An F atom (bonded to Hf of the surface) of reacted SiF4 (split into F3Si (on Hf and O) and F (on Hf)) on F-terminated monoclinic HfO2(001) (7.6 bridging F/nm²) (surface coverage 0.95 nm⁻²) was studied in HSE06 ΔSCF on r2SCAN+rVV10 geometries (remark: not checked against measurements; one of several forms of this termination; the surface is metastable, as it has a lower form; other products may be lower), where its core-level F 1s binding-energy shift (relative to F bonded to Si in gaseous SiF4) equals -4.71 eV.